Calculated properties

Task: estimate the r²SCAN+rVV10 result for La8GeAs3Te4 (R-3m).
Answer: g(E$_{F}$) 0.41 per eV per atom